{"formula": "Cs2TaNbO6", "sg": "Pmm2", "case": "(001)-plane biaxial strain: -2.4%", "xc": "DFT (PBE)", "ΔE vs. the undeformed cell [meV atom⁻¹]": 12.88, "avg. in-plane stress (+ = tension) [GPa]": -4.530}
{"formula": "GaAlNP", "sg": "Pmm2", "case": "+0.5% uniaxial deformation along [100]", "xc": "MACE-MPA-0 (machine-learned potential)", "ΔE vs. the undeformed cell [meV atom⁻¹]": 0.143, "uniaxial stress σ (positive in tension) [GPa]": 0.594}
{"formula": "Sn3SiO8", "sg": "R-3", "case": "(10-10)-plane biaxial strain: +3%, cell clamped out of plane", "xc": "DFT (PBE)", "remark": "doubtful", "ΔE vs. the undeformed cell [meV atom⁻¹]": 25.69}
{"formula": "NiAuMg2", "sg": "P4/mmm", "case": "(110)-plane biaxial strain: -0.5%", "xc": "PET-OMAD-S (machine-learned potential)", "remark": "doubtful: it relaxed to a cell whose proportions differ from the given one's by over 8%", "ΔE vs. the undeformed cell [meV atom⁻¹]": 0.129, "avg. in-plane stress (+ = tension) [GPa]": -0.270}
{"formula": "ZnSiO3", "sg": "C2/m", "case": "+1% uniaxial strain along [010]", "xc": "DFT (PBE)", "ΔE vs. the undeformed cell [meV atom⁻¹]": 0.741, "uniaxial stress σ (positive in tension) [GPa]": 2.677}
{"formula": "cubic perovskite CsHgF3", "sg": "Pm-3m", "case": "+1.2% biaxial strain in the (001) plane", "xc": "DFT (PBEsol)", "ΔE vs. the undeformed cell [meV atom⁻¹]": 1.271, "avg. in-plane stress (+ = tension) [GPa]": 1.179}
{"formula": "TiVSi2", "sg": "Immm", "case": "+3% uniaxial strain along [001], other dimensions held", "xc": "MACE-MPA-0 (machine-learned potential)", "ΔE vs. the undeformed cell [meV atom⁻¹]": 9.393, "uniaxial stress σ (positive in tension) [GPa]": 6.995}
{"formula": "AgCu11Al4", "sg": "P-4m2", "case": "(001)-plane biaxial strain: +0.5%", "xc": "PET-OMAD-S (machine-learned potential)", "ΔE vs. the undeformed cell [meV atom⁻¹]": 0.194, "avg. in-plane stress (+ = tension) [GPa]": 0.487}